First-principles data

PET-MAD, in a cluster expansion on structures that the potential relaxed and DFT didn't predicts that Cu4Ge (I4/m) (pair: Cu Ge) has an ordering energy from an MLIP-based cluster expansion of 36 meV atom⁻¹.